First-principles data

Q: What does r2SCAN meta-GGA give for an O atom (bonded to 2 In and 1 Zn at 1.93 to 2.08 Å) in a-InGaZnO4 (cooling rate 270 K/ps) (melt-quench model no. 6, without defects) (remark: such values missed their lab check; a learned potential made the glass)?
A: The nuclear quadrupole coupling constant C_Q of ¹⁷O is 4.90 MHz and the asymmetry parameter of the nuclear quadrupole interaction is 0.40.

Task: estimate the r2SCAN meta-GGA result for an O atom (bonded to 3 In and 1 Ga at 1.87 to 2.51 Å) in a-InGaZnO (In:Ga:Zn = 3:1:1) (melt-quench model no. 2, without defects) (remark: such values missed their lab check; a learned potential made the glass).
Answer: nuclear quadrupole coupling constant C_Q of ¹⁷O 3.25 MHz and asymmetry parameter of the nuclear quadrupole interaction 0.64

Task: estimate the r2SCAN meta-GGA result for an O atom (bonded to 4 In at 2.15 to 2.30 Å) in In2O3 in the amorphous state (melt-quench model no. 1, without defects) (remark: such values missed their lab check; a learned potential made the glass).
Answer: nuclear quadrupole coupling constant C_Q of ¹⁷O 2.74 MHz and asymmetry parameter of the nuclear quadrupole interaction 0.49

Task: estimate the HSE06 on r²SCAN geometries result for an O atom (bonded to 2 In and 1 Ga; 3.26 Å from the defect) at an O vacancy holding one H (charge +1; as H on metal; the missing O was bonded to 2 In and 1 Ga; nearest metals Ga at 1.9 Å, In at 2.0 Å, In at 2.1 Å, Ga at 3.4 Å and In at 3.6 Å) in a-In-Ga-O (cation ratio In:Ga = 2:1) (remark: such values missed their lab check; a learned potential made the glass).
Answer: nuclear quadrupole coupling constant C_Q of ¹⁷O 6.26 MHz

Q: What does HSE06 on r²SCAN geometries give for an O atom (bonded to 4 In at 2.08 to 2.24 Å) in a-InGaZnO (In:Ga:Zn = 10:1:1) (melt-quench model no. 4, without defects) (remark: such values missed their lab check; a learned potential made the glass)?
A: The nuclear quadrupole coupling constant C_Q of ¹⁷O is -3.50 MHz.

Task: estimate the HSE06 on r²SCAN geometries result for an O atom (bonded to 2 In, 1 Ga and 1 Zn at 1.81 to 2.31 Å) in a-InGaZnO (In:Ga:Zn = 1:3:2) (melt-quench model no. 3, without defects) (remark: such values missed their lab check; a learned potential made the glass; the sign means little, as η is near 1).
Answer: nuclear quadrupole coupling constant C_Q of ¹⁷O 3.27 MHz

Task: estimate the r2SCAN meta-GGA result for an O atom (bonded to 3 Ga; 3.92 Å from the defect) at interstitial H (charge -1; as H on metal; nearest metals Ga at 1.6 Å, Ga at 1.7 Å, Ga at 2.5 Å, Ga at 2.6 Å and Ga at 3.2 Å) in amorphous Ga2O3 (remark: such values missed their lab check; a learned potential made the glass; usually not the lowest form at this charge).
Answer: nuclear quadrupole coupling constant C_Q of ¹⁷O 5.71 MHz and asymmetry parameter of the nuclear quadrupole interaction 0.14